DFT results

* monoclinic CuAgHgSnSe$_{2}$Te$_{2}$ (space group C2), +1.6% isotropic strain within the (010) plane: DFT (LDA) N(E) within ~0.2 eV of E$_{F}$ 0.105 states/eV per atom
* TiZr5 (space group C2/m): DFT (PBEsol) N(E) within ~0.2 eV of E$_{F}$ 1.651 states/eV per atom, Hill shear modulus 20.85 GPa, E$_{Hill}$ 58.33 GPa, ν$_{H}$ 0.399, longitudinal sound speed in the polycrystalline material 4.326 km s⁻¹, S-wave velocity of the polycrystalline material 1.774 km s⁻¹
* TiTe2 (space group P63mc): optPBE-vdW N(E) within ~0.2 eV of E$_{F}$ 0.518 states/eV per atom
* rhombohedral In$_{3}$BP$_{4}$ (space group R3m), cell parameters taken from Ga$_{3}$BP$_{4}$: r2SCAN+D3(BJ) N(E) within ~0.2 eV of E$_{F}$ 0.023 states/eV per atom
* AlB2-type magnesium diboride (space group P6/mmm), +4.5% shear deformation between [1$\bar{1}$00] and [11$\bar{2}$0]: DFT (PBEsol) N(E) within ~0.2 eV of E$_{F}$ 0.230 states/eV per atom, avg. Fermi velocity v$_{F}$ 8.478 10⁵ m/s, elastic strain energy 10.77 meV/atom, shear component of the stress tensor 7.982 GPa
* tetragonal NbRh (space group P4/mmm), -0.8% isotropic strain within the (100) plane: BEEF-vdW N(E) within ~0.2 eV of E$_{F}$ 0.861 states/eV per atom, avg. Fermi velocity v$_{F}$ 5.796 10⁵ m/s, elastic strain energy 2.741 meV/atom, mean biaxial stress (tension positive) -3.060 GPa
* tetragonal Ca$_{4}$In (space group I4/m): DFT (r2SCAN) (remark: doubtful) N(E) within ~0.2 eV of E$_{F}$ 0.829 states/eV per atom
* rhombohedral ordered ZnSe$_{0.5}$Te$_{0.5}$ (space group R$\bar{3}$m): r2SCAN+SOC N(E) within ~0.2 eV of E$_{F}$ 0.273 states/eV per atom
* tetragonal NbMo$_{2}$ (space group P4/nmm): HISS N(E) within ~0.2 eV of E$_{F}$ 0.340 states/eV per atom
* Zn7Rh (space group Fm-3m): OFR2 (remark: doubtful) N(E) within ~0.2 eV of E$_{F}$ 0.319 states/eV per atom
* orthorhombic ordered Ta$_{0.5}$Nb$_{0.5}$ (space group Cmme), cell parameters taken from TaW: HSEsol N(E) within ~0.2 eV of E$_{F}$ 1.082 states/eV per atom, avg. Fermi velocity v$_{F}$ 5.420 10⁵ m/s
* A15 V$_{3}$Pt, -1.5% [110] uniaxial strain: HISS N(E) within ~0.2 eV of E$_{F}$ 0.804 states/eV per atom, elastic strain energy 2.512 meV/atom, axial stress under uniaxial loading (tensile positive) -4.229 GPa
* Pd7Li (space group Fm-3m): TM N(E) within ~0.2 eV of E$_{F}$ 1.469 states/eV per atom
* SrPbP (space group P4/nmm), at 4.5 GPa: PBEsol+D3(BJ) N(E) within ~0.2 eV of E$_{F}$ 0.248 states/eV per atom
* trigonal Li$_{3}$ScBi$_{2}$ (space group P$\bar{3}$m1), cell parameters taken from Li$_{3}$TbBi$_{2}$: PBEsol+SOC N(E) within ~0.2 eV of E$_{F}$ 0.232 states/eV per atom
* rhombohedral NaReCl$_{6}$ (space group R$\bar{3}$): DFT (PBEsol) (remark: doubtful: the average over energy may be far from the value at the Fermi level itself, and can even change the other way) N(E) within ~0.2 eV of E$_{F}$ 0.611 states/eV per atom